Computed values

At the HSE06 level, an interstitial Mg atom in rhombohedral bismuth triselenide shows a nearest-neighbour Mg–Se distance, charge state +2 of 2.73 angstrom.